Computed values

compound	space group	case	method	remark	result
IGZO	P2/m	S substituting for O (SO), cation-ordered structure, O site coordinated by 2 Ga + 2 Zn, average distance 1.99 Å, total magnetic moment 1 μB for q = +3 and 0 μB for q = +2, metastable configuration for q = +3	DD-r2SCAN	one charge is never the lowest (negative U); an unsure charge correction	ΔQ (+3/+2) 4.92 amu^½ Å; maximum ionic displacement between the +3 and +2 charge states 0.38 Å
methyl-terminated amorphous SiO2 with residual OH (2.8 Si-CH3 and 1.4 OH per nm²), a model of SiOCH	-	reaction SiMe3(NHSiMe3) → hmds* + H* (by N-H scission, opening one of the surface's Si-O bonds; SiMe3(NHSiMe3) = hexamethyldisilazane), cell footprint 1.45 nm², gas pressure set to 10 Pa	transition-state theory on ωB97M-V//r2SCAN+rVV10	r2SCAN+rVV10 missed its lab check on sticking probabilities; a higher saddle may lie on the way; one patch of a glass that a learned potential made; the product can fall back, so it assumes a further step that takes 1 s; the saddle may be that of another motion; the slab may have a lower form; with estimated vibrations	log10 of the site-normalised net rate (s⁻¹) at 150 °C, parallel reactions not considered -27.9; log10 of the site-normalised net rate (s⁻¹) at 250 °C, parallel reactions not considered -25.7; log10 of the site-normalised net rate (s⁻¹) at 350 °C, parallel reactions not considered -24.2; log10 of the site-normalised net rate (s⁻¹) at 450 °C, parallel reactions not considered -23.1